compound; symmetry; theory; result
η2-CuAl; -; r2SCAN meta-GGA; bulk modulus K 127 GPa
C11H10N2O4; P-1; r2SCAN+rVV10; "shear modulus 6.6 GPa; Young's modulus of elasticity 17.2 GPa; Poisson ratio (ν) 0.30; ρ_calc 1.51 g/cm^3; bulk modulus (K) 12.3 GPa; AU 7.4"
Ac2FeN3; Immm; r2SCAN meta-GGA; electron band mass 0.50 mₑ
Mo2Co5Rh; Amm2; r2SCAN meta-GGA; ΔEf 0.1 eV per atom
TiMo; Cmmm; r2SCAN meta-GGA; "interband contribution to ε2 at 0.5 eV 50; interband contribution to ε2 at 0.75 eV 61; interband contribution to ε2 at 1 eV 44; interband contribution to ε2 at 1.25 eV 34; interband contribution to ε2 at 1.5 eV 27; interband contribution to ε2 at 2 eV 26"
YAgAu; P4/nmm; r2SCAN meta-GGA; ΔEf -0.6 eV per atom
CoAuTe2; R-3m; HSE06 hybrid DFT; calculated bandgap 0.0 eV
Ti5VN3; Cmmm; HSE06 hybrid DFT; calculated bandgap 0.0 eV
EuNpN3; Imma; r2SCAN meta-GGA; "interband contribution to ε2 at 3 eV 8.2; interband contribution to ε2 at 5 eV 10"
Ba2TaO4; I4/mmm; r2SCAN+rVV10; "zz component of the Ba electric-field-gradient tensor in its principal axis system 7.36 ×10²¹ V/m²; η of the EFG at Ba 0.00; Ba quadrupolar coupling constant CQ (absolute value) 42.0 MHz; position of the highest-frequency peak in the barium NQR spectrum 21.0 MHz; zz component of the Ta electric-field-gradient tensor in its principal axis system -15.1 ×10²¹ V/m²; η of the EFG at Ta 0.00"
Y2TaPt4Si3; P-4m2; r2SCAN meta-GGA; "interband contribution to ε2 at 3 eV 14; interband contribution to ε2 at 5 eV 9.3"
Au14InAl; Amm2; r2SCAN meta-GGA; ΔEf -0.1 eV per atom